DFT results

Formula; Space group; Theory; Result
V3CrCo12; P4/mmm; r2SCAN + spin-orbit coupling; "magnetic anisotropy energy density 0.024 MJ/m³; magnetocrystalline anisotropy (MCA) 0.0016 meV per magnetic atom; anisotropy field 0.14 T; hardness parameter κ 0.40; upper limit of the energy product 32 kJ/m³"
CoCu2Al3; P4/mmm, No. 123; r2SCAN + spin-orbit coupling; "magnetic anisotropy energy density -0.013 MJ/m³; magnetocrystalline anisotropy (MCA) -0.0062 meV per magnetic atom"
Fe3NiIr2; Cmmm; r2SCAN + spin-orbit coupling; "magnetic anisotropy energy density 0.14 MJ/m³; magnetocrystalline anisotropy (MCA) 0.023 meV per magnetic atom"
Hf3FeN; Cmcm, No. 63; r2SCAN + spin-orbit coupling; "magnetic anisotropy energy density 1.32 MJ/m³; magnetocrystalline anisotropy (MCA) 0.64 meV per magnetic atom"